At the HISS+SOC level, rhombohedral Ca2Cu3Sb in R-3m, No. 166 shows a DOS near EF (about ±0.2 eV) of 0.410 states/eV per atom. According to SevenNet-0 (machine-learned potential), Cd2SnO4 in Pbam has an E_f of -1.37 eV/atom. At the PBEsol level, orthorhombic CMo2Nb in Cmcm, No. 63 (lattice parameters set to NbV2C values) shows a minimum optical phonon frequency ω_min at the Γ point (imaginary modes negative) of 171.0 cm-1. At the PBEsol level, cubic NbTa2V in Fm-3m, No. 225 shows a bulk modulus B0 of 197 GPa. According to HSE06, hexagonal Ge2Hf6Ni in P-62m, No. 189 (-0.5% [0001] uniaxial strain) has a calculated bandgap energy of 0.00 eV. At the SevenNet-l3i5 (machine-learned potential) level, tetragonal Hf2Si in I4/mcm, No. 140 (remark: without LO-TO splitting) shows a highest-frequency Γ mode without LO–TO splitting of 334 cm-1. According to PBEsol, HfTeCl2 in R3m has a bulk modulus B0 of 78 GPa. According to mBEEF, monoclinic ordered SrZn0.5Cd1.5AlSi in C2, No. 5 (remark: doubtful: it includes the strain energy of another functional's geometry) has an E_f of -0.26 eV/atom.